First-principles data

Task: estimate the DFT-r2SCAN result for nickel platinum iodide (Ni$_{2}$PtI$_{9}$) (P3) (remark: doubtful: it includes the strain energy of another functional's geometry).
Answer: energy of mixing from PtI3 and NiI3 in the P321 structure -20.49 meV/atom